Simulation summary

When a Cl atom (bonded to Hf) of intact adsorbed HfCl4 on (0001)-oriented wurtzite-phase ZnO, surface-hydroxylated to 5.6 bridging OH groups/nm² (surface coverage 0.92 nm⁻²) is calculated with r2SCAN+rVV10 (remark: the slab has an unscreened polarization field; a bond of the surface opens), the bond length Cl-Hf is 2.33 Å and the height above the adsorbate-free surface's top heavy atom is 3.9 Å. We ran RPBE//rev-vdW-DF2 on BH2 adsorbed on a (110) molybdenum surface already carrying 2.3 acetylacetonate groups per square nanometer (1.75 nm² cell, acac: acetylacetonate) (remark: the same calculation in rev-vdW-DF2 missed its lab check on clean surfaces; the layer rearranges into a higher form than its reference, and a lower one may exist; the layer has a lower arrangement that the search missed; the clean surface's cell may differ in width) and found that its change in adsorption energy from the clean surface (positive if weaker) is 0.40 eV. We ran GGA-PBEsol on the band of the skeletal bend at Si bonded to C and three O (mixed with the symmetric Si-O stretch of O bonded to two Si; the higher in wavenumber of 2 such; one mode per cell) at the reacting site after the step O-H* + SiPh(OMe)3 → O-SiPh(OMe)2* + MeOH on OH-terminated amorphous SiO2 (4.1 OH nm⁻²) (cell area 1.5 nm²) (remark: such values missed their lab check in r2SCAN+rVV10; one small patch, and a learned potential made the glass; the product may have lower forms; less sure, as it couples to atoms that were held) and found that its harmonic wavenumber is 744 cm-1. When Si_P at the P core of the Lomer edge dislocation in indium phosphide (InP) (No. 216) (Burgers vector 1/2⟨110⟩, line along ⟨110⟩, glide plane (001), core structure: 5/7 ring, one defect per 16.7 Å of line) is calculated with r²SCAN (remark: the crystal between the cell's cores is strongly sheared), the distance from Si to its nearest atom (in the bulk, charge -1) is 2.53 Å and the Löwdin charge of Si (in the bulk, charge -1) is -0.29 e. When a mercury dopant on a silicon site (Hg_Si) in beta-Si3N4 (charge -1, spin 1/2, about Cs symmetry, nucleus: N with 2 Si at 1.66 Å and 1 Hg at 2.07 Å, 3.19 Å from the atom with the most spin) is calculated with HSE06, the isotropic ¹⁴N hyperfine coupling a is 13.9 MHz, the axial ¹⁴N hyperfine coupling b (A∥ = a + 2b) is 5.20 MHz, the quadrupole coupling eQVzz/h of ¹⁴N is -2.20 MHz, the field-gradient asymmetry η is 0.39, the net spin on the atom (in its Voronoi cell) is 0.098 electrons and the net s spin on the atom (in its PAW sphere) is 0.006 electrons. We ran r²SCAN on an O atom (neighbours Ga at 1.93 Å (which has 5 O), Ga at 1.99 Å (5 O), In at 2.26 Å (6 O), In at 2.27 Å (6 O); 1.67 Å from the defect) at an O vacancy (charge +2; the missing O was bonded to 3 Ga; nearest metals Ga at 1.6 Å, Ga at 2.1 Å, Ga at 2.7 Å, Ga at 2.7 Å and In at 3.2 Å) in melt-quenched amorphous InGaZnO4 (quench rate 3 K/ps) (remark: such values missed their lab check; a learned potential made the glass; includes a lasting rearrangement of the glass) and found that its quadrupole coupling C_Q of ¹⁷O is 3.08 MHz and its field-gradient asymmetry η is 0.54. When a Si atom (bonded to 1 O at 1.66 Å, 1 S at 2.12 Å and 2 Si at 2.34 to 2.35 Å; bonded to the added S; 1.2 Å into the Si from the interface) at a regular Si-Si bond with added S (charge 0; 0.9 Å into the Si from the interface) in a stack of nitrided SiO2 on Si(001) is calculated with HSE06 ΔSCF (remark: atoms' shifts narrowly missed their lab check; one small model of the interface; the frozen core made Si's shifts 12% too large in test molecules), the core-level Si 2p binding-energy shift (relative to the same atom without the defect) is 0.39 eV. We ran RPBE//r2SCAN+rVV10 on the ligand transfer F* + Al(CH3)3 → CH3* + AlF(CH3)2, which hands CH3 to a top Zr atom (originally bonded to 6 F) on β-ZrF4(-111) (1.80 nm² cell) (remark: r2SCAN+rVV10 missed its lab check on barriers; a higher saddle may lie on the way; a lower path may exist) and found that its activation barrier (from the adsorbed state) is 0.61 eV, its transition-state energy (relative to the separated reactants) is 0.75 eV and its reverse barrier (from the adsorbed products) is 0.68 eV. We ran RPBE//rev-vdW-DF2 on the reaction Si3H8* → SiH3SiH2* + SiH3* on Si-terminated tetragonal MoSi2(112) precovered with 4.0 N(CH3)2 per nm² (1.24 nm² cell) (remark: only an estimate, as no saddle converged) and found that its energy of the transition state relative to the gas-phase reactant is 2.81 eV and its energy of the transition state less that on the clean surface, both relative to the gas is 1.78 eV. When the breaking of the Ge-O bond in a cluster model of GeO2, Ge(OH)3-OGe(OH)3, on reaction with HF in the aqueous phase (1 further explicit water, [etchant] = 1 M, associative path, not the lowest found) is calculated with r2SCAN-D4/SMD//B3LYP-D4 (remark: this method missed its lab check), the Gibbs energy barrier at 25 °C (largest rise from the reactants or any minimum reached first) is 30.2 kJ/mol. When an In atom (bonded to 5 O and 2 H; to 6 O without the defect; 2.02 Å from the defect) at an O vacancy holding two H (charge 0; as two H on metals; the missing O was bonded to 4 In; nearest metals In at 2.0 Å, In at 2.2 Å, In at 2.3 Å, In at 2.4 Å and In at 3.3 Å) in In2O3 in the amorphous phase is calculated with HSE06 on r2SCAN geometries (remark: such values missed their lab check, which had only other elements; a learned potential made the glass), the quadrupole coupling C_Q of ¹¹⁵In is -101 MHz. We ran PBEsol ΔSCF on r2SCAN+rVV10 geometries on a surface Hf atom (bonded to 6 O, and to O of the adsorbate; 1.1 Å below the adsorbate-free surface's top heavy atom) beside reacted hexafluoroacetylacetone (enol) (split into C5HF6O2 (on Hf) and H (on O)) on hydroxylated monoclinic HfO2(001), with 7.6 bridging OH per nm² (coverage 0.95 per nm²) (remark: its lab check passed, but had no case like this; other products may be lower; less sure for a transition metal in a compound) and found that its core-level Hf 4f7/2 binding-energy shift (relative to the substrate's own line) is 0.42 eV.